Simulation summary

compound & space group & system & theory & remark & result \\
\hline
ZrB₂ (zirconium boride) & P6/mmm & Ga incorporated on the Zr sublattice, Δμ_i ≤ 0 and vacancy E_f ≥ 0 as the only bounds on the rich limits, no limits from other compounds & optB86b-vdW on r2SCAN geometries & not checked against measurements; may not be converged with the cell's size & heat of solution of bulk gallium at the Zr-rich limit 5.15 eV; heat of solution of bulk gallium at the B-rich limit 1.99 eV \\
SnO₂ glass & - & one Ne atom, guest in the most stable position of one cell, its centre 2.38 Å from the nearest atom of the empty glass, nearest guest–host pair Ne–O at 2.49 Å & r2SCAN+rVV10 & not checked against measurements; a learned potential made the glass & solution energy (relative to the free gas, negative if bound) 0.15 eV; zero-point vibrational energy (ZPVE) correction to the solution energy 0.03 eV \\